- underdense amorphous InGaZnO₄ of density 4.75 g/cm³, Ga atom (bonded to 5 O at 1.85 to 2.03 Å), quenched sample no. 5, free of defects: HSE06 on r2SCAN geometries (remark: such values missed their lab check; a learned potential made the glass) ⁷¹Ga quadrupolar coupling constant C_Q -12.9 MHz